Simulation summary

Ir3Mg2Ge2 (R-3m) / r²SCAN / interband contribution to ε2 at 0.5 eV 44 / interband contribution to ε2 at 0.75 eV 26 / interband contribution to ε2 at 1 eV 15 / interband contribution to ε2 at 1.25 eV 13 / interband contribution to ε2 at 1.5 eV 13 / interband contribution to ε2 at 2 eV 17
Mg2Sr2Ba (P4/mbm) / r²SCAN / number of electrons in occupied 5p states per Ba atom 6.0 / occupied Ba 5p band center relative to the Fermi level -14.55 eV
Li3Ni2PtO6 (C2/m) / r2SCAN+U / average net Bader charge per Li atom 0.91 e / average net Bader charge per Ni atom 1.32 e / average net Bader charge per Pt atom 1.64 e / average net Bader charge per O atom -1.17 e
InLaSr2Se5 (Cmc21) / r2SCAN+rVV10 / ΔE_hull 39 meV per atom / cohesive energy of the solid 4.58 eV/atom / crystallographic density Dx 5.33 g/cc
MgFe2Rh3 (P4/mmm) / r²SCAN / spectral reflectance R(λ) at 450 nm 59 % / spectral reflectance R(λ) at 550 nm 62 % / spectral reflectance R(λ) at 633 nm 59 % / spectral reflectance R(λ) at 650 nm 58 %
PuHSe (P-6m2) / r²SCAN / CIELAB lightness L* 56 / CIELAB a* -1 / color parameter b* -6 / C* 6
Pa2Tl3NaTe6 (C2/m) / r2SCAN+rVV10 / E_f -0.8 eV/atom
Cr2Ag2O7 (P-1) / r²SCAN / effective hole mass along a direction 10 degrees from the crystallographic b axis 3.6 m_0 / hole effective mass at 3° from the normal to the bc plane 4.9 m_0 / hole effective mass at 12° from the c* axis 14 m_0
Mn2TaZr (P4/mmm) / r²SCAN / DOS(EF) 0.56 per eV per atom
M-type TaYO4 / r²SCAN / average net Bader charge per Y atom 2.31 e / average net Bader charge per Ta atom 2.95 e / average net Bader charge per O atom -1.32 e
MoWCr2Ba4O12 (R-3m) / r2SCAN+U shifted to the HSE06 gap / refractive index at 589 nm (E ⊥ c) 2.55 / nc(589 nm) 2.95
La2AgIn (P4/mmm) / r²SCAN / Re εr at 633 nm wavelength -4.7 / ε2 at 633 nm 19
Sn2Au2Ni3 (R-3m) / r²SCAN / spectral reflectance R(λ) at 450 nm 44 % / spectral reflectance R(λ) at 550 nm 47 % / spectral reflectance R(λ) at 633 nm 52 % / spectral reflectance R(λ) at 650 nm 53 %
Ru4MoSc3 (P4/mmm) / r²SCAN / average net Bader charge per Sc atom 1.49 e / average net Bader charge per Mo atom 0.72 e / average net Bader charge per Ru atom -1.29 e
C22H16F6O2S2 (P-1) / r2SCAN+rVV10 / avg. Bader vol. (C) 9.5 Å^3 / avg. Bader vol. (H) 6.3 Å^3 / avg. Bader vol. (O) 13.1 Å^3 / avg. Bader vol. (S) 27.6 Å^3 / avg. Bader vol. (F) 15.3 Å^3
GaYTl2Cl6 (R-3) / r2SCAN+rVV10 / E_f -1.7 eV/atom
KH2PO4 (Cc) / r2SCAN shifted to the HSE06 gap / refractive index at 589 nm for light polarized at 8° to a 1.51 / n (λ = 589 nm, E nearly ⊥ ab) 1.51 / refractive index along the b axis at 589 nm 1.53; vs observed: KH2PO4 (tetragonal, I-42d): refractive index 1.5095 (at 589 nm, in the basal plane)
PaLuRa2O6 (Fm-3m) / r2SCAN shifted to the HSE06 gap / refractive index extrapolated to infinite wavelength 1.95 / ion-clamped dielectric constant 3.81 / refractive index n (λ = 589 nm) 1.98 / Abbe number 49 / E_onset (direct absorption, α = 1/μm) 6.07 eV / calculated offset of the absorption onset above the band gap 0.70 eV
AuNbHf2 (P4/mmm) / r²SCAN / DOS(EF) 0.88 per eV per atom
TaFe5 (F-43m) / r²SCAN / magnetic moment 1.9 μB/atom
InSb3 (P4/nmm) / r2SCAN+rVV10 / zz component of the In electric-field-gradient tensor in its principal axis system -1.34 ×10²¹ V/m² / asymmetry parameter of the electric field gradient at In 0.00 / magnitude of CQ(In) 25.0 MHz / highest-frequency In NQR line 4.17 MHz
K6Cu2O5 (C2/m) / HSE / max abs(m) in Cu atomic spheres 0.61 μB / max abs(m) in O atomic spheres 0.13 μB
MgLiCsS2 (I-4m2) / r2SCAN+rVV10 / cell volume per atom 24 Å³ per atom
MgRuIrSb (F-43m) / r²SCAN (remark: metallic, and in good metals electrons carry most of the heat) / ratio of bulk modulus to shear modulus 2.01 / longitudinal acoustic velocity 5.14 km s⁻¹ / transverse wave speed cT 2.81 km s⁻¹ / Debye-averaged speed of sound 3.13 km s⁻¹ / Debye temperature TD 374 K / minimum lattice thermal conductivity κ_min 0.96 W/m·K